Simulation summary

| Formula | Space group | Case | Method | Remark | Result |
|---|---|---|---|---|---|
| NaSnGaF6 | P312 | neutral Cu interstitial, 27-atom cell, from the pure elements | r2SCAN | - | E_form 2.90 eV |
| beta-dialuminium titanium pentaoxide | - | Mn at the Ti position, site fraction 1/6 | OFR2 | doubtful: it includes the strain energy of another functional's geometry | substitution energy 4.30 eV |